Simulation summary

Formula; Symmetry; Case; Method; Remark; Result
Hf₃RhPd₂Al₃(101̄0) surface; P6̄2m; film thickness 18.6 Å; HSEsol; doubtful: it includes the strain energy of another functional's geometry; surface energy 2.26 J/m²
Ag₂CuPS₄(100) surface; I4̄; film thickness 8.3 Å; HSE06; -; calculated band gap 2.51 eV